{"compound": "amorphous InGaZnO4 of low density (5.24 g/cm³)", "system": "Ga atom (neighbours O at 1.83, 1.84 and 1.95 Å; H at 1.59 Å; nearest metal Ga at 3.04 Å; 1.59 Å from the defect) at an O vacancy holding two H (charge +2; as one H on metal and a hydroxyl; the missing O was bonded to 2 Ga and 1 Zn; nearest metals Ga at 1.8 Å, Zn at 2.0 Å, Ga at 2.7 Å, Zn at 3.1 Å and Zn at 3.6 Å)", "method": "LAK ΔSCF on r2SCAN geometries", "remark": "not checked against measurements; a learned potential made the glass; without the cell's charged background, about 0.2 eV higher per unit of positive charge", "gallium 2p core-level binding energy minus its mean value in the film without defects [eV]": 0.33}
{"compound": "tetragonal tungsten disilicide", "space_group": "I4/mmm, No. 139", "system": "free-standing 1.26 nm diameter [110] nanowire, 42 atoms per unit cell, composition W14Si28", "method": "DFT (r2SCAN)", "remark": "magnetic here, unlike the bulk, perhaps spuriously; functionals differ widely on its moments; its moments gain little, and may vanish with more k-points", "density of states at the Fermi level [states/(eV atom)]": 0.317}